(101) surface of α-cristobalite SiO₂ with a single-silanol density of 4.9 nm⁻², C atom (in C9H17HfN2O3; bonded to H and 2 C; C-C 1.34 to 1.49 Å) of the adsorbed product of the step O-Hf(C5H5)(NMe2)2* + O3 → O-Hf(NMe2)2(C5H5O3)* (earlier: HfCp(NMe2)3 binds at O-H and loses NMe2 as HNMe2), θ = 0.61 nm⁻² by PBEsol ΔSCF on r2SCAN+rVV10 geometries (remark: its lab check passed, but had no case like this; the product may have lower forms) → EB(C 1s) (adsorbate-free surface E_vac = 0, calibrated to one experimental line) 289.37 eV